{"compound": "a free-standing (100) film of 6 cation layers cut from antipolar orthorhombic (Pbca) Hf0.5Zr0.5O2", "system": "indexed on a 10.0 × 5.2 × 5.1 Å cell, Hf and Zr in alternate planes, with 1 × (O replaced by 2 Cl) on each face per 27 Å² cell", "method": "PBEsol on r2SCAN+rVV10 geometries", "remark": "not checked against measurements", "surface energy (mean of both faces, relative to the crystal and free HCl and H2O at 0 K) [J/m²]": 0.99, "energy relative to the bulk monoclinic (P21/c) phase and free HCl and H2O at 0 K [meV per cation]": 313.9, "energy of the crystal that it was cut from relative to the bulk monoclinic (P21/c) phase [meV per cation]": 40.9, "magnitude of the difference between its faces' vacuum levels [eV]": 0.00}
{"compound": "nitrided SiO2 film on a 4H-SiC(11-20) substrate", "system": "O atom (bonded to 1 H at 0.97 Å and 2 Si at 1.74 to 1.75 Å; bonded to the added H; 3.3 Å into the amorphous SiO2 from the interface) at interstitial H (charge +1; 3.1 Å into the amorphous SiO2 from the interface) in a stack", "method": "HSE06 ΔSCF", "remark": "atoms' shifts narrowly missed their lab check; one small model of the interface", "core-level O 1s binding-energy shift (relative to the same atom without the defect) [eV]": 4.28}
{"compound": "RhCl3* → RhCl2* + Cl* on Rh(111) precovered with 7.0 CH3/nm²", "system": "cell cross-section 1.01 nm^2", "method": "harmonic transition-state theory on RPBE//rev-vdW-DF2", "remark": "the saddle has no imaginary mode on a rigid slab; may be too fast, as any rise to the separated fragments isn't counted", "log10 of the forward rate constant in s⁻¹ (200 °C)": 6.4, "log10 of the forward rate constant in s⁻¹ (300 °C)": 7.4, "log10 of the forward rate constant in s⁻¹ (400 °C)": 8.1, "log10 of the reaction probability per collision from the gas (300 °C, if the layer doesn't block it)": -0.3}
{"compound": "the reaction CH3CH(CH3)NCCH3* → CH3C(CH3)NCCH3* + H* on Al/Cu-terminated θ-CuAl2(101)", "method": "optB88-vdW//rev-vdW-DF2", "remark": "not checked against measurements", "reaction energy (each species adsorbed separately) [eV]": 0.79}